formula	space group	method	result
C17H10FN3O2	No. 2	r2SCAN+rVV10 shifted to the HSE06 gap	refractive index n at 27° from [010] (λ = 589 nm) 1.56; refractive index at 589 nm in a direction 34° from the a axis 2.01; refractive index (589 nm, 33° from c) 2.49
C7H8MnN4O3	P-1	r2SCAN+rVV10 shifted to the HSE06 gap	refractive index at 589 nm in a direction 35° from the a axis 1.64; refractive index n at 48° from [010] (λ = 589 nm) 1.86; refractive index (589 nm, 28° from c) 2.25